Computed values

With r²SCAN+rVV10, we obtain for the YCuTe₂(0001) surface [P3̄m1, #164] a surface energy σ of 0.1 J/m2.
With DFT (r2SCAN), we obtain for the LiTiTa₃N₅(010) surface [Pmm2, #25] a surface energy σ of 2.4 J/m2.
With r²SCAN+rVV10, we obtain for the LaAuI₂(201) surface [C2/m, #12] (remark: perhaps lowered by a distortion) a surface energy σ of 0.2 J/m2.
Calculations on the La₂B₈O₁₅(101̄) surface [P2/c, #13] with DFT (r2SCAN) yield a surface energy σ of 1.1 J/m2.
Calculations on the (112) surface of MgBeSi2N4 [I-4] with DFT (r2SCAN) yield a surface energy σ of 2.8 J/m2.
Calculations on the (110) surface of Pa3BrO8 [C2/m] with r²SCAN+rVV10 yield a surface energy σ of 0.7 J/m2.
With r²SCAN+U+rVV10, we obtain for the Sr₃CuO₂(O₂)₂(100) surface [P2₁/c, #14] a surface energy σ of 0.6 J/m2.
Calculations on the SrLuMgGa₂S₆F(0001) surface [P312, #149] with r²SCAN+rVV10 (remark: may be polar) yield a surface energy σ of 0.8 J/m2.